* HfLi₂Na₂O₄ (space group P-1, no. 2): HSE06 hybrid DFT median energy of optical transitions 10.54 eV
* Se₈TeO₃ (space group C2, no. 5): M06-2X median energy of optical transitions 6.493 eV
* GaCuTeS (space group Cc, no. 9): HSE06 hybrid DFT median energy of optical transitions 5.200 eV
* AuYBaTe₃ (space group Cmcm, no. 63): r2SCAN meta-GGA median energy of optical transitions 3.974 eV
* SnSeTe (space group C2, no. 5): DFT (PBEsol) median energy of optical transitions 1.589 eV
* GaYMgS₄ (space group Imma, no. 74), neutral S vacancy (V_S) (next to 1 Ga, 1 Mg and 2 Y), 28 atoms/cell: r2SCAN meta-GGA median energy of optical transitions 5.794 eV
* TiAg₄Te₄ (space group I-42m, no. 121): DFT (PBEsol) median energy of optical transitions 2.706 eV, directional harmonic mean hole mass ⟨1/mh*⟩⁻¹ 0.699 m₀
* RhCo₃As₄P₄ (space group P1, no. 1): r²SCAN0 median energy of optical transitions 4.946 eV
* Zr₄CaSr₃O₁₂ (space group Pm, no. 6): HSE06 hybrid DFT median energy of optical transitions 10.16 eV
* cadmium niobate (space group C2/m, no. 12): HSE06+BSE median energy of optical transitions 7.572 eV
* barium dioxide (space group Pnma, no. 62): r2SCAN meta-GGA median energy of optical transitions 9.736 eV
* Bi₂SrO₆ (space group P-31m, no. 162): mBJ median energy of optical transitions 8.538 eV
* AuRb₅O₂Te (space group P4/mmm, no. 123): r2SCAN meta-GGA median energy of optical transitions 6.049 eV
* AlGaInAsSb₂ (space group P1, no. 1): HSE06 hybrid DFT median energy of optical transitions 3.957 eV
* ZrTeSe₄ (space group P2/m, no. 10): rev-vdW-DF2 median energy of optical transitions 2.273 eV
* Sn4Hg2S3Te3 (space group Pm): GW (G0W0@r²SCAN) median energy of optical transitions 2.646 eV
* Au₂BaSiS₂Se₂ (space group P2₁2₁2, no. 18): DFT (PBEsol) median energy of optical transitions 4.666 eV
* Ti₂Hf₂CdMgO₁₀ (space group Cm, no. 8): HSE06 hybrid DFT median energy of optical transitions 9.268 eV
* CsKAs2F8 (space group C2): DFT (PBEsol) median energy of optical transitions 10.74 eV, CsAsF₄–KAsF₄ mixing energy (C2 endmembers as reference) 0.276 meV atom⁻¹
* SnAg₂MgSe₄ (space group C2, no. 5): DFT (PBEsol) median energy of optical transitions 3.389 eV
* Ca4SnTe5 (space group I4/mmm): r2SCAN meta-GGA median energy of optical transitions 3.934 eV
* GaCuBr₄ (space group C2, no. 5): revM06 median energy of optical transitions 11.10 eV
* AgNaRaSiS₄ (space group C2, no. 5): DFT (PBEsol) median energy of optical transitions 6.065 eV, RaAg₂SiS₄–RaNa₂SiS₄ mixing energy (I222 endmembers as reference) -8.425 meV atom⁻¹
* RhAsP (space group P2₁/c, no. 14): HSE06 hybrid DFT median energy of optical transitions 4.000 eV
* magnesium boronitride (space group P4/mmm, no. 123): MN12-SX median energy of optical transitions 8.779 eV
* GaAgMg₂Se₄ (space group I-42m, no. 121): HSE06 hybrid DFT median energy of optical transitions 6.787 eV
* ditin trioxide (space group R-3, no. 148): LAK median energy of optical transitions 6.507 eV
* Zn₂Mg₂CdO₅ (space group C2, no. 5): Hartree-Fock median energy of optical transitions 19.66 eV
* SrScAgTe2Se (space group Cmc21): r²SCANh median energy of optical transitions 4.697 eV
* Ga₃AlMg₂Ge₂N₈ (space group Cm, no. 8): HSE06 hybrid DFT median energy of optical transitions 8.976 eV
* RbCsAu4P2 (space group F222): HSE06 hybrid DFT median energy of optical transitions 3.561 eV
* β-beryllium monoxide, Ge-on-Be substitution (Ge_Be), 1 in every 16 substituted: DFT-LDA median energy of optical transitions 11.84 eV